DFT-r2SCAN gives PrZn3MnN4 (space group P-1) (remark: 4f moments left out) a maximum on-site magnetic moment of 2.86 μB, a volume magnetization μ_0M of 0.00 T and an E(lowest non-FM order) − E(FM) of -280 meV per magnetic atom.

r2SCAN+rVV10 gives Be2Bi3 (space group P-3m1) (spin-paired calculation) a theoretical density of 8.65 g/cm3, an atomization energy per atom of 2.93 eV atom⁻¹ and a total density of states (TDOS) at E_F of 0.338 per eV per atom.

r2SCAN+U gives Fe3RhO6 (space group Pna21) a magnetic moment per atom of 0.00 μB/atom.

DFT-r2SCAN gives FeCo3Ni3B3 (space group P63mc) a G of 102 GPa and a tensile modulus of 268 GPa.